formula  symmetry  case  theory  remark  result
an isolated pair of neutral C and La atoms  -  lowest electronic state found, relative to the separate atoms  scalar-relativistic r2SCAN  not checked against measurements; r2SCAN's free La atom has a configuration that isn't the lowest in CCSD(T)  interatomic potential energy U(r) at r = 0.8 Å 147.5 eV; interatomic potential energy U(r) at r = 0.9 Å 91.88 eV; interatomic potential energy U(r) at r = 1 Å 55.55 eV; interatomic potential energy U(r) at r = 1.1 Å 32.28 eV; interatomic potential energy U(r) at r = 1.2 Å 17.37 eV; interatomic potential energy U(r) at r = 1.3 Å 8.015 eV
the reaction Ru(CH2CHCH2)(CH2CCH2)(cod)* → Ru(CH2CHCH2)(cod)* + CH2CCH2* on Ru(0001)  -  cod: 1,5-cyclooctadiene  harmonic transition-state theory on r2SCAN+rVV10//rev-vdW-DF2  the same calculation in rev-vdW-DF2 missed its lab check on barriers; a bond is so stretched that an adsorbate may be little more than its pieces; the barrier may be far too high, as the path may not begin at the reactant's lowest pose  log10 of the forward rate coefficient in s⁻¹ at 200 °C 6.7; log10 of the forward rate coefficient in s⁻¹ at 300 °C 7.8; log10 of the forward rate coefficient in s⁻¹ at 400 °C 8.5
gas-phase dissociation Ge(dmamp)2 → Ge(dmamp) + dmamp  -  dmamp: 1-dimethylamino-2-methyl-2-propoxo  B2GP-PLYP-D3(BJ)//ωB97X-D3(BJ)  not checked against measurements  bond dissociation energy (BDE) at 0 K 4.30 eV
(111) surface of TiN with a full oxygen overlayer where the next nitrogen layer would lie and hydrogen on every third oxygen atom  -  C atom (in C4H12N, which has no bond to the surface; bonded to 2 H and 2 C; one of 2 alike) of reacted BuNH2 (turned into C4H12N (with H from the slab, with no bond to the surface)), adsorbed at an areal density of 1.08/nm²  r2SCAN on r2SCAN+rVV10 geometries  an idealized termination; other products may be lower  Bader charge on C in the ground state 0.10 e; range of initial-state C 1s core-level shifts among like atoms (max − min) 0.20 eV
Cs (single atom) / free-standing 1L h-BN with tetravacancy (1 N + 3 adjacent atoms missing)  -  -  r2SCAN+rVV10  not checked against measurements; leaving the opening costs more  Eb for penetration through the sheet, from the landing site 1.26 eV
HfSiO4  I41/amd  P on Si's site, charge 0, spin 1/2, about C2 symmetry, nucleus: Hf with 8 O at 2.11 to 2.28 Å, 3.72 Å from the atom with the most spin, mean of 2 alike  r2SCAN on HSE06 geometries  this charge is never the stable one; the isotropic part lacks core polarization  A_iso(¹⁷⁷Hf) 4.53 MHz; axial hyperfine constant b of hafnium-177 with A∥ = a + 2b 0.30 MHz
amorphous In-Ga-Zn oxide (In:Ga:Zn = 1:1:4)  -  O atom (bonded to 1 Ga and 2 Zn at 1.83 to 1.98 Å), defect-free, quenched sample 2  HSE06 on r2SCAN geometries  such values missed their lab check; a learned potential made the glass  nuclear quadrupole coupling constant C_Q of ¹⁷O -2.81 MHz
the reaction cyclo[CH2CH2CH2CH2CH2]* → cyclo[CH2CH2CH2CH2CH]* + H* on Si-terminated MnP-type RhSi(011) (axes b < a < c)  -  -  r2SCAN+rVV10//rev-vdW-DF2  not checked against measurements  reaction energy at infinite separation of the adsorbed species -0.45 eV
monoclinic (P21/c) Hf0.5Zr0.5O2 with Ge on 6.25% of the cation sites  -  clamped to the polar phase's (001) plane at -3% biaxial strain, in its own lowest orientation, one quasi-random Hf15Zr15Ge2O64 cell  LDA  not checked against measurements  short lattice constant of the pseudocubic cell 4.827 Å; intermediate edge length of the pseudocubic cell 5.058 Å; maximum pseudocubic lattice parameter 5.349 Å
amorphous HfO2 with 6.7 OH per nm²  -  H2 adsorbed on a full inhibitor layer of aniline (bound by aniline + OH* → C6H6N* + H2O; 4.2 per nm²), 1.19 nm² cell, gas at 10 Pa  transition-state theory on optB88-vdW//r2SCAN+rVV10  r2SCAN+rVV10 missed its lab check on layers' densities and losses; one patch of a glass that a learned potential made  common logarithm of the fraction of sites occupied by the intact molecule at equilibrium at 250 °C, disregarding reactions -9.6
polar orthorhombic (Pca21) Hf0.5Zr0.5O2 with Yb on 12.5% of the cation sites and compensating vacancies on 3.12% of the O sites  -  stress-free, one quasi-random Hf14Zr14Yb4O62 cell, uniform polarization reversal with the polar and spacer layers swapping roles  r²SCAN  not checked against measurements  ferroelectric switching barrier 38.6 meV per formula unit; energy of the switched state relative to the initial state, with the dopant sites unchanged 35.8 meV per formula unit; Psp (half the switching charge along c) 39.9 μC/cm2
the reaction TiCpCl2* → TiCl2* + (Cp)* on Si-terminated C54-TiSi2(111)  -  -  harmonic transition-state theory on optB88-vdW//rev-vdW-DF2  the same calculation in rev-vdW-DF2 missed its lab check on barriers; the saddle is mainly another motion than the bond's breaking  log10 of the forward rate coefficient in s⁻¹ at 200 °C 2.7; log10 of the forward rate coefficient in s⁻¹ at 300 °C 4.6; log10 of the forward rate coefficient in s⁻¹ at 400 °C 5.9
reduced-density amorphous InGaZnO4 (ρ = 5.53 g cm⁻³)  -  O atom (bonded to 1 Ga and 3 Zn; 3.14 Å from the defect) at an O vacancy holding one H (charge -1; as H on metal; the missing O was bonded to 1 Ga and 3 Zn; nearest metals Zn at 2.0 Å, Ga at 2.2 Å, Zn at 2.5 Å, Zn at 2.5 Å and Zn at 2.7 Å)  r²SCAN  such values missed their lab check; a learned potential made the glass; it may ionize in a larger cell; metals trap two of the electrons, and in HSE06 such forms are almost never as stable as charge +1  nuclear quadrupole coupling constant C_Q of ¹⁷O 2.86 MHz; η (EFG) 0.36
fcc aluminium  -  interstitial B, at the energy minimum of the migration path  PBEsol  this method missed its lab check  trace of the relaxation volume tensor 10.3 Å³
AlEt3 adsorbed on a free sheet of graphene  -  adsorbed as the whole molecule, 0.77 per square nanometre  RPBE-D3//r2SCAN+rVV10  not checked against measurements; counts from the monomer, though the vapour can be largely dimers  adsorption energy (negative if bound) -0.69 eV
free-standing Hf0.5Zr0.5O2 slab (parent phase: antipolar orthorhombic Pbca, orientation: (100), cation layers: 6)  -  Miller indices referred to a 10.0 × 5.2 × 5.1 Å cell, alternating Hf and Zr planes, 3 H2O adsorbed per 27 Å² cell on each surface  r2SCAN+rVV10  not checked against measurements; some molecules are loosely bound and turn easily; sensitive to the arrangement of H  ECoN in cation layer 1 (numbered from the side with the higher vacuum level) 6.8; ECoN in cation layer 2 (numbered from the side with the higher vacuum level) 6.8; ECoN in cation layer 3 (numbered from the side with the higher vacuum level) 6.9; ECoN in cation layer 4 (numbered from the side with the higher vacuum level) 6.9; ECoN in cation layer 5 (numbered from the side with the higher vacuum level) 6.8; ECoN in cation layer 6 (numbered from the side with the higher vacuum level) 6.8
amorphous multicomponent oxide with In, Ga and Zn cations in a mole ratio of 3:1:2  -  Ga atom (bonded to 5 O; to 4 O without the defect; 2.99 Å from the defect) at an O vacancy (charge +2; the missing O was bonded to 2 In and 1 Ga; nearest metals In at 2.2 Å, In at 2.5 Å, Ga at 3.0 Å, Ga at 3.1 Å and In at 3.3 Å)  r²SCAN  such values missed their lab check; a learned potential made the glass; includes a lasting rearrangement of the glass  ⁷¹Ga quadrupolar coupling constant C_Q 13.5 MHz; η (EFG) 0.30
monoclinic HfO2(010) between W(110) electrodes with 5.6 more O per nm²  -  O atom (bonded to 1 Hf at 2.01 Å and 2 W at 2.02 to 2.09 Å; 2.6 Å from the defect's centre; 1.6 Å into the monoclinic HfO2(010) from the electrode's outer plane) at interstitial N (1.7 Å into the monoclinic HfO2(010) from the electrode's outer plane) in a stack  PBEsol ΔSCF on r2SCAN geometries  atoms' shifts narrowly missed their lab check; one small model of the interface; atoms move off their sites; the shift's zero is unsure by a few tenths of an eV  O 1s BE shift (zero at the mean line of defect-free monoclinic HfO2(010), 3–5.5 Å from the metal) -0.67 eV; initial-state term of ΔEB(O 1s) relative to the mean EB at 3–5.5 Å from the metal in defect-free monoclinic HfO2(010) 0.09 eV; final-state (screening) component of the O 1s binding-energy shift with respect to the mean peak position 3–5.5 Å from the metal in monoclinic HfO2(010) without the defect -0.76 eV
electron-impact cracking of GeH2FCl gas to GeHFCl⁺ + H + 2e⁻  -  -  CCSD(T)//ωB97X-D3(BJ)  not checked against measurements  thermodynamic threshold energy at 0 K 12.02 eV
LiIrGa2  Fm-3m, no. 225  r²SCAN geometry  r2SCAN + SOC  -  Fermi velocity averaged over the Fermi surface 8.98 ×10⁵ m/s
N on O's site in amorphous Ga-Zn oxide (Ga:Zn = 1:2)  -  at an O site originally bonded to Ga at 1.82 Å, Zn at 1.92 Å, Zn at 1.99 Å  r²SCAN  a learned potential made the glass; not checked against measurements, and a related check on crystals missed; one site in one model  reaction energy ΔE for V_O (charge 0) + ½N2 → filled site (charge -1) with EF at the conduction band minimum (negative if favourable) -0.13 eV; reaction energy ΔE for V_O (charge +2) + ½N2 → filled site (charge -1) with EF at the conduction band minimum (negative if favourable) -0.87 eV
zinc-blende InAs  F-43m  Ga on In's site  HSE06  this method missed its lab check  only stable charge state 0.00 e
ionizing electron collision that splits a free SbH molecule to give H + Sb⁺ + 2e  -  -  B2GP-PLYP-D3(BJ)//ωB97X-D3(BJ)  not checked against measurements; an atom's spin-orbit lowering may be too small  thermodynamic threshold energy at 0 K 11.02 eV
pair of neutral N and I atoms in vacuum  -  collision: head-on, energy: CM frame, electronic state: lowest found  scalar-relativistic Hartree-Fock  not checked against measurements  minimum interatomic separation R_min in a collision at 1000 eV 0.4596 Å; minimum interatomic separation R_min in a collision at 3000 eV 0.2927 Å